Simulation summary

At the transition-state theory on HSE06-D3(BJ)//r2SCAN+rVV10 level, the reaction O-MoCl4* + H2S → O-MoCl3(SH)* + HCl (co-reactant's ligand exchange; following O-H* + MoCl5 → O-MoCl4* + HCl; the grafted Mo is bonded to one O of the surface) on silanol-terminated SiO2(101) in the α-cristobalite structure, α_OH = 4.9 OH/nm² (single silanols only) (1.63 nm² cell) (remark: r2SCAN+rVV10 missed its lab check on barriers; the products lie above the transition state) shows a log10 of the rate of crossing the barrier in s⁻¹ (from the gas at 1 Torr, per free site, 100 °C) of 1.6, a log10 of the rate of crossing the barrier in s⁻¹ (from the gas at 1 Torr, per free site, 200 °C) of 1.6, a log10 of the rate of crossing the barrier in s⁻¹ (from the gas at 1 Torr, per free site, 300 °C) of 1.6, a log10 of the rate of crossing the barrier in s⁻¹ (from the gas at 1 Torr, per free site, 400 °C) of 1.6, a log10 of the rate constant of crossing the barrier in s⁻¹ (from the adsorbed state, 100 °C) of 4.3 and a log10 of the rate constant of crossing the barrier in s⁻¹ (from the adsorbed state, 200 °C) of 6.1.